At the HSE06 level, Rb2ZrO(P2O7) [Pnma, orthorhombic] shows a theoretical E_g (direct) of 6.63 eV.
According to HSE06, double perovskite Ba2ScTaO6 [Fm-3m] has a volume per atom of 13.9 A^3/atom.
According to r2SCAN+rVV10, the AlB2-type YB2 (21-31) surface has an E_surf of 2.22 J m⁻².
At the r2SCAN level, ScW7Mo24 [Fm-3m, cubic] shows a bulk modulus B of 272 GPa.